DFT results

## amorphous In-Ga-Zn oxide (In:Ga:Zn = 1:3:2), O atom (bonded to 1 In and 2 Ga; 2.84 Å from the defect) at an O vacancy (charge 0; the missing O was bonded to 1 In and 2 Ga; nearest metals Ga at 1.6 Å, Ga at 1.8 Å, In at 2.5 Å, Ga at 3.0 Å and Zn at 3.2 Å)
HSE06 on r2SCAN geometries results
remark: such values missed their lab check; a learned potential made the glass
nuclear quadrupole coupling constant C_Q of ¹⁷O: 4.78 MHz

## hydroxyl-covered anatase TiO2(001) with a terminal OH density of 4.7 × 10¹⁴ cm⁻², Ti atom (bonded to 4 Cl, and to O of the surface) of intact adsorbed TiCl4, θ = 0.78 nm⁻²
HSE06 ΔSCF on r2SCAN+rVV10 geometries results
remark: its lab check passed, but had no case like this; the real surface's full reconstruction is left out; its calibration, in a metal, may not carry over; a bond of the surface opens; less sure, as electrons probably drifted into a level that the hole pulls down; less sure for a transition metal in a compound
Ti 2p3/2 core-level binding energy (CLBE, from the surface's pre-adsorption vacuum level, aligned to one measured peak): 463.77 eV

## free-standing (001) slab of polar orthorhombic (Pca21) HfO2 with 6 cation layers, polar axis along c, 1×2 supercell (52 Å²) with 2 OH⁻ adsorbed on the positive surface and 2 H⁺ on the negative surface, 2 Sm substituting for Hf and 1 oxygen vacancy, dopants in the outermost cation layer of the negative polar surface
LDA on r2SCAN+rVV10 geometries results
remark: not checked against measurements
Sm incorporation energy from bixbyite Sm2O3 with monoclinic HfO2 formed: -0.655 eV per Sm

## ordered Hf0.5Zr0.5O2 in Pc, Y–N defect pair (Y_Hf–N_O), polar orthorhombic phase, Hf and Zr in alternate (001) planes, charge +3, at a 3-fold site of O, C1 symmetry, local vibrational mode: the 2nd highest of 2, mainly a stretch of O-N
r2SCAN results
remark: its lab check passed, but had no case like this
isotopic shift in harmonic frequency on replacing the defect's ¹⁴N with ¹⁵N: -20.1 cm^-1
¹⁶O → ¹⁸O isotope shift of the harmonic frequency for an O atom 1.36 Å from the defect N atom: -15.8 cm^-1

## amorphous SiO2 terminated with 2.1 OSiMe3 and 2.1 OH per nm², C atom (in CO; bonded to O, and to C and Si of the surface) of reacted CO (turned into C2H3O (with CH3 from the slab, on Si)), θ = 0.69 nm⁻²
r2SCAN ΔSCF on r2SCAN+rVV10 geometries results
remark: not checked against measurements; one small patch, and a learned potential made the glass; the surface is metastable, as it has a lower form; other products may be lower
C 1s BE shift, initial-state part (reference: C bonded to O in gas-phase CO): -1.33 eV

## In substituting for Ru in amorphous Ru50Ti50, averaged over sites
RPBE on r2SCAN geometries results
remark: not checked against measurements; a learned potential made the glass
energy of substitution with In and Ru chemical potentials taken from the bulk elements: 0.81 eV

## β-Si3N4(0001) with 6.0 NH2 and 6.0 NH per nm², etch step (*N)2(*NH)Sn(NH2) + HCl(g) → (*N)2(*NH)SnCl + NH3(g) (HCl replacing NH2; Sn in place of the reacting Si atom), 1.50 nm² cell
RPBE//r2SCAN+rVV10 results
remark: r2SCAN+rVV10 missed its lab check on barriers; a higher saddle may lie on the way; the saddle covers only a later part of the step; the saddle covers only part of the step
E(TS) − E(adsorbed products): 0.25 eV

## LaF3(0001), ligand transfer F* + AlCl(CH3)2 → Cl* + AlF(CH3)2, which hands Cl to a top La atom (originally bonded to 9 F; already with 1 Cl in place of as many F), 1.33 nm² cell
rev-vdW-DF2//r2SCAN+rVV10 results
remark: r2SCAN+rVV10 missed its lab check on barriers; a higher saddle may lie on the way; a lower path may exist; other bonds change too; the products lie above the transition state; the saddle covers only part of the step; the saddle may be that of another motion
intrinsic activation energy (relative to the adsorbed reactant): 0.32 eV
transition-state energy relative to the separated reactants: -1.25 eV